{"compound": "amorphous In-Zn oxide (In:Zn = 5:1)", "system": "In atom (bonded to 5 O; 2.93 Å from the defect) at an O vacancy holding one H (charge +1; as H on metal; the missing O was bonded to 4 In; nearest metals In at 2.0 Å, In at 2.4 Å, In at 2.4 Å, In at 2.9 Å and In at 3.4 Å)", "method": "HSE06 on r²SCAN geometries", "remark": "such values missed their lab check, which had only other elements; a learned potential made the glass", "quadrupole coupling C_Q of ¹¹⁵In [MHz]": -347}